First-principles data

Ru(dmpd)2 adsorbed on Ru(10-15), dmpd: 2,4-dimethylpentadienyl
functional: rev-vdW-DF2
remark: some starts fell apart, so it may be short-lived
ΔZPVE on adsorption: -0.27 eV
Bader charge on the adsorbate (net): -0.94 e
ΔΦ_ads at an area of 1.69 nm² per adsorbate: -0.90 eV
highest harmonic wavenumber of the adsorbate: 3102 cm^-1

Al(CH2CHCH2)I2 on the mixed aluminum/nickel-terminated NiAl (110) surface
functional: rev-vdW-DF2
remark: a bond is so stretched that an adsorbate may be little more than its pieces; some starts fell apart, so it may be short-lived
ΔZPVE on adsorption: 0.01 eV
Bader charge on the adsorbate (net): -0.02 e
ΔΦ_ads at an area of 0.94 nm² per adsorbate: -0.42 eV
highest harmonic wavenumber of the adsorbate: 3121 cm^-1

SiCl3N(CH3)2 adsorbate on TaSi2(10-12), Si-terminated
functional: rev-vdW-DF2
ΔZPVE on adsorption: 0.02 eV
Bader charge on the adsorbate (net): 0.02 e
ΔΦ_ads at an area of 1.53 nm² per adsorbate: -0.40 eV
highest harmonic wavenumber of the adsorbate: 3034 cm^-1

SiBr3CH3 adsorbed on the Si-terminated (10-11) surface of hexagonal MoSi2
functional: rev-vdW-DF2
ΔZPVE on adsorption: 0.01 eV
Bader charge on the adsorbate (net): -0.02 e
ΔΦ_ads at an area of 1.07 nm² per adsorbate: -0.16 eV
highest harmonic wavenumber of the adsorbate: 3035 cm^-1

Al(N(CH3)2)2(Me-amd) adsorbed on Al-terminated θ-CuAl2(001), Me-amd: N,N'-dimethylacetamidinate
functional: rev-vdW-DF2
ΔZPVE on adsorption: 0.06 eV
Bader charge on the adsorbate (net): -2.01 e
ΔΦ_ads at an area of 1.83 nm² per adsorbate: -0.76 eV
highest harmonic wavenumber of the adsorbate: 3021 cm^-1

MoO2I2(ads) on Mo(111)
functional: rev-vdW-DF2
remark: a bond is so stretched that an adsorbate may be little more than its pieces; some starts fell apart, so it may be short-lived
ΔZPVE on adsorption: 0.01 eV
Bader charge on the adsorbate (net): -2.13 e
ΔΦ_ads at an area of 1.2 nm² per adsorbate: 0.24 eV
highest harmonic wavenumber of the adsorbate: 538 cm^-1

CH3 on the mixed cobalt/silicon-terminated CoSi2 (110) surface
functional: rev-vdW-DF2
ΔZPVE on adsorption: 0.16 eV
Bader charge on the adsorbate (net): -0.62 e
ΔΦ_ads at an area of 1.21 nm² per adsorbate: -0.16 eV
highest harmonic wavenumber of the adsorbate: 3006 cm^-1

H2O(ads) on Ir(211)
functional: rev-vdW-DF2
ΔZPVE on adsorption: 0.08 eV
Bader charge on the adsorbate (net): 0.10 e
ΔΦ_ads at an area of 1.09 nm² per adsorbate: -0.32 eV
highest harmonic wavenumber of the adsorbate: 3585 cm^-1

SiBr4 adsorbate on the silicon-terminated (111) face of TiSi2 in the C54 structure
functional: rev-vdW-DF2
ΔZPVE on adsorption: 0.02 eV
Bader charge on the adsorbate (net): -0.04 e
ΔΦ_ads at an area of 1.36 nm² per adsorbate: -0.09 eV
highest harmonic wavenumber of the adsorbate: 471 cm^-1

O3 adsorbed on Pt(111)
functional: rev-vdW-DF2
ΔZPVE on adsorption: 0.02 eV
Bader charge on the adsorbate (net): -0.64 e
ΔΦ_ads at an area of 1.29 nm² per adsorbate: 0.24 eV
highest harmonic wavenumber of the adsorbate: 800 cm^-1

CH2CCHCCH on the mixed nickel/silicon-terminated NiSi (111) surface
functional: rev-vdW-DF2
ΔZPVE on adsorption: 0.11 eV
Bader charge on the adsorbate (net): -2.56 e
ΔΦ_ads at an area of 1.16 nm² per adsorbate: -0.42 eV
highest harmonic wavenumber of the adsorbate: 3110 cm^-1

CH3I adsorbed on Rh(111)
functional: rev-vdW-DF2
ΔZPVE on adsorption: 0 eV
Bader charge on the adsorbate (net): 0.24 e
ΔΦ_ads at an area of 1.01 nm² per adsorbate: -0.97 eV
highest harmonic wavenumber of the adsorbate: 3104 cm^-1